{"formula": "SrRhZnGe2", "sg": "I-4m2", "xc": "r2SCAN meta-GGA", "plasma frequency [eV]": 4.69, "RMS Fermi velocity [×10⁵ m/s]": 5.60, "ρλ [×10⁻¹⁶ Ω m²]": 13.2, "minimum plasma frequency [eV]": 4.62, "Drude plasma energy (maximum over directions) [eV]": 4.72, "ρ_0λ along the best axis [×10⁻¹⁶ Ω m²]": 12.2}
{"formula": "Ca4PdGe3", "sg": "Pmm2", "xc": "r2SCAN meta-GGA", "λ_dip (reflectance) [nm]": 410, "reflectance at the dip [%]": 38}
{"formula": "La3VO5(OH)3", "sg": "P2_1/m", "xc": "r²SCAN+U", "molecular-field ordering temperature [K]": 1.9, "Weiss constant θ [K]": 1.9}
{"formula": "Y4Fe7Ge6", "sg": "Im-3m", "xc": "r2SCAN meta-GGA", "magnetization M [Bohr magnetons per atom]": 0.00}
{"formula": "Sc3PtGa2", "sg": "P4/mmm", "xc": "r2SCAN meta-GGA", "plasma frequency [eV]": 3.71, "RMS Fermi velocity [×10⁵ m/s]": 5.27, "ρλ [×10⁻¹⁶ Ω m²]": 19.8, "minimum plasma frequency [eV]": 3.10, "Drude plasma energy (maximum over directions) [eV]": 3.98, "ρ_0λ along the best axis [×10⁻¹⁶ Ω m²]": 17.6}
{"formula": "ScHf3Al8", "sg": "R3m", "xc": "r2SCAN meta-GGA", "Sc-3d N(E_F) per eV per Sc atom": 0.79, "Hf-5d N(E_F) per eV per Hf atom": 0.91, "Al-3p N(E_F) per eV per Al atom": 0.046}
{"formula": "Y2Cu3AuGa4", "sg": "P-4m2", "xc": "r2SCAN meta-GGA", "volume-normalized absorption cross section of a small nanosphere in water (400–700 nm) [μm²/μm³]": 24, "volume-normalized absorption cross section of a small nanosphere in water (700–1350 nm) [μm²/μm³]": 4.7}
{"formula": "Sc4AsTe3", "sg": "I4/mmm", "xc": "r2SCAN meta-GGA", "Sc 3d PDOS per atom integrated over occupied states": 1.9, "occupied Sc 3d band center relative to the Fermi level [eV]": -2.85, "As 4s PDOS per atom integrated over occupied states": 1.6, "occupied As 4s band center relative to the Fermi level [eV]": -11.51, "As 4p PDOS per atom integrated over occupied states": 4.1, "occupied As 4p band center relative to the Fermi level [eV]": -3.39}